Compound, Case, Functional, Remark, Result
"aminated (001) surface of monoclinic HfO2 with bridging NH2 and OH densities of 3.8 and 3.8 nm⁻², respectively", "reaction C4H9S* → C4H8 + S* + H* at a full inhibitor layer of butanethiol (bound by BuSH + NH2* → C4H9S* + NH3; 3.8 per nm²), 1.06 nm² cell", transition-state theory on optB88-vdW//r2SCAN+rVV10, r2SCAN+rVV10 missed its lab check on layers' densities and losses; a higher saddle may lie on the way; other bonds change too; the slab has a lower form; with estimated vibrations, log10 of the forward rate coefficient in s⁻¹ at 250 °C -13.0
a-MoO3 with 4.1 OH/nm² (Mo native oxide model), "reaction Ru(EtCp)2 → C14H17Ru* + H* (by C-H scission; Ru(EtCp)2 = bis(ethylcyclopentadienyl)ruthenium) at a full inhibitor layer of acetic acid (bound by AcOH + OH* → C2H3O2* + H2O; 4.1 per nm²), 1.46 nm² cell", rev-vdW-DF2//r2SCAN+rVV10, not checked against measurements; a structure isn't fully relaxed; its electronic state is in doubt; one patch of a glass that a learned potential made; other bonds change too; the reference layer relaxed to a lower form, E_a from the adsorbed state 0.88 eV
clean tungsten (110) surface, "reaction HfCp(NMe2)3 → Hf(C5H5)(NMe2)2* + NMe2* (HfCp(NMe2)3 = (cyclopentadienyl)tris(dimethylamido)hafnium) at a full inhibitor layer of 1-octanethiol (bound by OctSH → C8H17S* + ½ H2; 6.1 per nm²), 1.48 nm² cell, gas at 10 Pa", transition-state theory on r2SCAN+rVV10, "not checked against measurements; a structure isn't fully relaxed; a surface atom is drawn up, over an unknown barrier; from a constrained structure, not a true saddle; the final products' energy is unknown; with estimated vibrations", "log10 of net reaction events per site per second at 150 °C, disregarding competing reactions -137.5; log10 of net reaction events per site per second at 250 °C, disregarding competing reactions -112.6; log10 of net reaction events per site per second at 350 °C, disregarding competing reactions -95.7"
"dehydrated a-SiO2 (1.4 free OH nm⁻², strained and exposed Si)", "H2 adsorbed on a full inhibitor layer of aniline (bound by aniline → C6H6N* + H*; 1.4 per nm²), 1.45 nm² cell, gas at 10 Pa", transition-state theory on r2SCAN+rVV10, this method missed its lab check on layers' densities and losses; one patch of a glass that a learned potential made; the slab has a lower form, "lg θ_eq for molecular adsorption at 250 °C, with no reactions considered -8.1"
clean copper (111) surface, "reaction [C3H2N2]H* + HfCl4 → [C3H2N2]HfCl3* + HCl at a full inhibitor layer of imidazole (bound by imidazole → C3H3N2* + ½ H2; 6.1 per nm²), less one molecule per cell,, 1.48 nm² cell", rev-vdW-DF2//r2SCAN+rVV10, not checked against measurements, apparent barrier (transition state vs. separated reactants) 1.06 eV; E_a from the adsorbed state 1.77 eV; ΔE_r for non-interacting reactants going to non-interacting products 1.20 eV
bare Co(0001), "bis(ethylbenzene)molybdenum adsorbed, 1.47 nm² cell", transition-state theory on optB88-vdW//r2SCAN+rVV10, not checked against measurements; a structure isn't fully relaxed; the adsorbed molecule has a nearly broken bond, molecular desorption activation energy from the local Arrhenius slope at 250 °C 1.78 eV; log10 of the first-order rate constant for molecular desorption in s⁻¹ at 150 °C -3.7; log10 of the first-order rate constant for molecular desorption in s⁻¹ at 250 °C 0.3; log10 of the first-order rate constant for molecular desorption in s⁻¹ at 350 °C 3.1; log10 of the first-order rate constant for molecular desorption in s⁻¹ at 450 °C 5.0
hydroxyl-covered wurtzite ZnO(0001) (bridging OH coverage 5.6 nm⁻²), "reaction C4H9S* → C4H8 + SH* at a full inhibitor layer of butanethiol (bound by BuSH + OH* → C4H9S* + H2O; 5.5 per nm²), 1.44 nm² cell", ωB97M-V//r2SCAN+rVV10, r2SCAN+rVV10 missed its lab check on layers' densities and losses; the polar slab has an unscreened field, "activation barrier 3.04 eV; ΔE_r (products adsorbed on the surface) 0.93 eV; reaction energy with products at infinite separation 1.44 eV; byproduct desorption energy, E_des 0.51 eV"
OH-covered wurtzite CoO(0001) (5.7 bridging OH/nm²) as a model for the native oxide on Co, "H2 adsorbed on a full inhibitor layer of bis(dimethylamino)dimethylsilane (bound by SiMe2(NMe2)2 + H* → SiC4H12N* + C2H7N; 2.8 per nm²), 1.40 nm² cell, gas at 10 Pa", transition-state theory on optB88-vdW//r2SCAN+rVV10, r2SCAN+rVV10 missed its lab check on layers' densities and losses; this method nearly closes the oxide's gap, "lg θ_eq for molecular adsorption at 250 °C, with no reactions considered -6.5"
"hydroxylated (-111) surface of monoclinic ZrO2, with 4.5 bridging OH groups per nm²", "reaction O-[C5H13O2Si]* + MoCl5 → O-MoCl4* + [C5H13O2Si]Cl* at a full inhibitor layer of trimethoxy(propyl)silane (bound by Si(nPr)(OMe)3 + H* → SiC5H13O2* + CH4O; 2.3 per nm²), less one molecule per cell,, 1.33 nm² cell", rev-vdW-DF2//r2SCAN+rVV10, not checked against measurements; other bonds change too, ΔE_r for forming the adsorbed products from the non-interacting reactants -2.16 eV
"Ru(0001)-(2×2)-O (0.25 ML, hcp sites)", "reaction C3H9Si* → CH3* + C2H6Si* at a full inhibitor layer of (dimethylamino)trimethylsilane (bound by SiMe3(NMe2) → SiC3H9* + C2H6N*; 1.1 per nm²), 1.76 nm² cell", transition-state theory on r2SCAN+rVV10, this method missed its lab check on layers' densities and losses; with estimated vibrations, "Arrhenius activation energy of the forward reaction at 250 °C 0.96 eV; log10(A/s⁻¹) for the forward reaction at 250 °C 12.9; log10 of the forward rate coefficient in s⁻¹ at 250 °C 3.6; log10 of the forward turnover frequency in s⁻¹ at 250 °C, neglecting the reverse reaction 3.6"
clean (100)-oriented TiN surface, "bis(ethylcyclopentadienyl)ruthenium adsorbed on a full inhibitor layer of butylsilane (bound by SiH3(nBu) → SiC4H11* + ½ H2; 5.6 per nm²), 1.78 nm² cell", transition-state theory on optB88-vdW//r2SCAN+rVV10, not checked against measurements; with estimated vibrations, log10 of the first-order rate constant for molecular desorption in s⁻¹ at 150 °C 12.0
a-Si3N4 with an areal density of 4.3 per nm² for NH2 and 4.3 per nm² for NH, "reaction NH2* + ethanedithiol → C2H5S2* + NH3 (ethanedithiol = 1,2-ethanedithiol), 1.16 nm² cell, gas at 10 Pa", transition-state theory on rev-vdW-DF2//r2SCAN+rVV10, not checked against measurements; its edge-sharing tetrahedra may be unusually reactive; one patch of a glass that a learned potential made; the slab has a lower form, −k_B d ln k_des/d(1/T) of the gaseous product at 250 °C 0.38 eV; common logarithm of k_des in s⁻¹ for the volatile product at 250 °C 11.1
"Mo(110), with half a layer of O in threefold hollows (2×1)", "reaction Hf(NMe2)4 → HfC6H18N3* + C2H6N* (Hf(NMe2)4 = tetrakis(dimethylamido)hafnium) at a full inhibitor layer of butanethiol (bound by BuSH → C4H9S* + ½ H2; 5.0 per nm²), less one molecule per cell,, 1.82 nm² cell, gas at 10 Pa", transition-state theory on optB88-vdW//r2SCAN+rVV10, "not checked against measurements; from a constrained structure, not a true saddle; the final products' energy is unknown; the inhibitors move aside, over an unknown barrier; the reference layer relaxed to a lower form; with estimated vibrations", "log10 of net reaction events per site per second at 150 °C, disregarding competing reactions -33.6; log10 of net reaction events per site per second at 250 °C, disregarding competing reactions -28.7; log10 of net reaction events per site per second at 350 °C, disregarding competing reactions -25.2"
"Si0.5Ge0.5(100), with OH on each dimer's Si and H on its Ge, on alternate sides of the row", "reaction Ge-H* + MoCl5 → Ge-MoCl4* + HCl at a full inhibitor layer of (dimethylamino)trimethylsilane (bound by SiMe3(NMe2) + H* → SiC3H9* + C2H7N; 3.3 per nm²), 1.22 nm² cell", HSE06-D3(BJ)//r2SCAN+rVV10, "not checked against measurements; an electron may have moved between the precursor and the surface; from a constrained structure, not a true saddle; one random arrangement of the alloy", "apparent barrier (transition state vs. separated reactants) 3.04 eV; inhibitor-induced shift in transition-state energy (inhibited minus uninhibited surface, each at its best site) 4.04 eV"
"bare CoSi2(111), ending in a Si-Co-Si trilayer", "reaction Hf(NMe2)4 → C8H23HfN4* + H* (by C-H scission; Hf(NMe2)4 = tetrakis(dimethylamido)hafnium) at a full inhibitor layer of butanethiol (bound by BuSH → C4H9S* + H*; 3.6 per nm²), 1.10 nm² cell", optB88-vdW//r2SCAN+rVV10, "not checked against measurements; a product has no bond to the surface, and might desorb", ΔE_r for forming the adsorbed products from the non-interacting reactants 0.48 eV
clean (110)-oriented NiAl surface, "reaction Hf(NEtMe)4 → Hf(NEtMe)3* + NEtMe* (Hf(NEtMe)4 = tetrakis(ethylmethylamido)hafnium), 0.92 nm² cell", r2SCAN+rVV10, not checked against measurements, ΔE_r for forming the adsorbed products from the non-interacting reactants -1.89 eV
2×1 reconstruction of Si(100) with one NH2 and one H coadsorbed on each dimer and NH2 at the same end of every dimer in a row, "bis(cyclopentadienyl)ruthenium adsorbed, 1.18 nm² cell", r2SCAN+rVV10, not checked against measurements, E_ads of the molecule (negative = bound) -0.69 eV
amorphous RuO2 film on Ru(0001) bearing 3.8 OH/nm² (model of the native oxide on Ru), "reaction C5H7O2* + H2O → Hacac + OH* at a full inhibitor layer of acetylacetone (enol) (bound by Hacac + OH* → C5H7O2* + H2O; 2.5 per nm²), 1.57 nm² cell, gas at 10 Pa", transition-state theory on rev-vdW-DF2//r2SCAN+rVV10, r2SCAN+rVV10 missed its lab check on layers' densities and losses; a higher saddle may lie on the way; a structure isn't fully relaxed; an unconfirmed saddle; its electronic state is in doubt; one patch of a glass that a learned potential made; the loss may only thin the layer; the saddle covers only an earlier part of the step, "log10 of net reaction events per site per second at 150 °C, disregarding competing reactions -1.7; log10 of net reaction events per site per second at 250 °C, disregarding competing reactions -1.2; log10 of net reaction events per site per second at 350 °C, disregarding competing reactions -0.8; log10 of net reaction events per site per second at 450 °C, disregarding competing reactions -0.5"
amorphous Al2O3 surface bearing 7.2 OH groups per nm², "reaction C7H5O2* + H* → PhCOOH at a full inhibitor layer of benzoic acid (bound by PhCOOH + OH* → C7H5O2* + H2O; 4.5 per nm²), 1.11 nm² cell", transition-state theory on HSE06-D3(BJ)//r2SCAN+rVV10, r2SCAN+rVV10 missed its lab check on layers' densities and losses; one patch of a glass that a learned potential made; the saddle may be that of another motion; the slab has a lower form, "log10 of net reaction events per site per second at 150 °C, disregarding competing reactions -1.8; log10 of net reaction events per site per second at 250 °C, disregarding competing reactions 1.1; log10 of net reaction events per site per second at 350 °C, disregarding competing reactions 3.1; log10 of net reaction events per site per second at 450 °C, disregarding competing reactions 4.5"